PBEsol predicts that vacancy-assisted diffusion of substitutional Zn on Ir sites in face-centered cubic Ir (path: the lowest for long-range travel) (remark: a rival form or path lies close; this method missed its lab check) has a migration energy E_m at ΔV/V_0 = -1.5% (hydrostatic) of 2.620 eV, a migration energy E_m at ΔV/V_0 = +1.5% (hydrostatic) of 2.470 eV, a migration energy at -2% biaxial strain in the (111) plane for the most favorable orientation of 2.592 eV, a migration energy at +2% biaxial strain in the (111) plane for the most favorable orientation of 2.268 eV, an activation energy for migration in the most favorable orientation, uniaxially stressed along [100] to -1% strain of 2.500 eV and an activation energy for migration in the most favorable orientation, uniaxially stressed along [100] to +1% strain of 2.409 eV. PBE0-D3(BJ)//ωB97X-D3(BJ) gives gaseous Fe(CO)3(OH2)⁻ (doublet, in loosely held pieces, anion of: aquatricarbonyliron) (remark: a ground state's spin is unsure) a quartet–doublet electronic energy gap (E_Q − E_D) of 0.32 eV. r2SCAN-D4/SMD//B3LYP-D4 with no outer waters predicts that the ligand-exchange equilibrium [RuF(OH)3(H2O)2] + HF ⇌ [RuF2(OH)2(H2O)2] + H2O in water (remark: not checked against measurements, and ωB97M-V/SMD's mean absolute error on binding constants is 8.1 log units) has a logarithmic equilibrium constant log K at 25 °C of 4.7. r2SCAN+rVV10 on rescaled rev-vdW-DF2 geometries gives N in place of one Si atom 1.5 Å below the Si-terminated IrSi(011) surface (axes b < a < c, N relaxes off the site) (remark: the same calculation in rev-vdW-DF2 missed its lab check on pure metals) a formation energy of substitutional N at the Si site relative to NH3(g) − 3/2 H2(g) and Si(s) of 4.72 eV and a segregation energy E_seg with respect to the same type of site at a depth of 4.5 Å (negative if this site is favoured) of -0.79 eV. HSE06 ΔSCF on r2SCAN+rVV10 geometries predicts that a surface Hf atom (bonded to 3 O and 4 F; 2.7 Å below the surface's top heavy atom) of amorphous HfO2 surface at a coverage of 6.7 F atoms per nm² (remark: its lab check passed, but had no case like this; one small patch, and a learned potential made the glass; the surface is metastable, as it has a lower form; its calibration, in a metal, may not carry over; less sure for a transition metal in a compound) has a Hf 4f7/2 binding energy (referenced to the vacuum level, calibrated to one measured line) of 22.92 eV. ωB97X-D3(BJ) gives the product complex of the gas-phase ligand exchange GeCl4 + Al(N(CH3)2)3 → GeCl3N(CH3)2 + Al(N(CH3)2)2Cl (singlet) an Al–Cl distance (bond formed in the reaction) of 2.12 angstrom and a Mayer bond order for the aluminum–chlorine bond established in the course of the reaction of 1.17. RPA@PBEsol//r2SCAN+rVV10 predicts that HNMe2 adsorbed on bare TiN(100) (coverage 0.86 per nm², intact) (remark: not checked against measurements) has an energy of adsorption, negative when adsorption is favorable of -1.00 eV. ωB97M(2)//PBE0-D3(BJ) predicts that the gas-phase reaction La(hmds)3 → La(hmds)2 + hmds (hmds: bis(trimethylsilyl)amido) (remark: not checked against measurements) has a bond dissociation energy at 298 K (as an enthalpy) of 492.5 kJ/mol.